Simulation summary

PtK2H6 (space group No. 225) | TPSS | electron effective mass: 0.61 m_e
ordered Sc0.5In0.5N (space group No. 123) | r2SCAN meta-GGA (remark: without LO-TO splitting) | highest phonon wavenumber at q = 0 (without LO–TO splitting): 528 1/cm